First-principles data

## AuCsPRb (#11), neutral rubidium vacancy, calculated in a cell of 32 atoms
HSE06 results
calculated widest gap near the Fermi level: 1.225 eV
calculated gap between filled and empty levels: 0.000 eV
largest spin moment on one atom: 0.137 μB

## ClN5S5 (#15), nitrogen-site carbon (site 1 of 3), site fraction 1/20
HSE06+D3(BJ) results
remark: doubtful
calculated widest gap near the Fermi level: 0.994 eV